Task: estimate the HSE06-D3//r2SCAN+rVV10 result for CF3 on Si(100)-(2×1) with each dimer atom capped by a single Cl (coverage 0.85 per nm², intact) (remark: not checked against measurements; a bond of the surface opens).
Answer: adsorption energy E_ads (negative = exothermic) -0.24 eV

Task: estimate the HSE06-D3//r2SCAN+rVV10 result for SiCl4 on fluorinated bixbyite Y2O3(111) (9.3 F/nm²) (coverage 0.52 per nm², intact) (remark: not checked against measurements; partly dissociated, with a bond stretched by over 18%; one of several forms of this termination).
Answer: adsorption energy E_ads (negative = exothermic) -2.06 eV